Computed values

| formula | case | theory | remark | IIR per cell (in-plane, x + y) [km/mol] |
|---|---|---|---|---|
| α-quartz SiO2(10-10) with 7.6 vicinal silanols per nm² | band of the O-H stretch of hydrogen-bonded OH bonded to Hf and Si (the lower in wavenumber of 2 such; one mode per cell) at the reacting site after the step O-H* + HfCl4 → O-HfCl3* + HCl, 1.3 nm² cell | PBEsol | not checked against measurements; the product may have lower forms; rough, from few k-points | 2300 |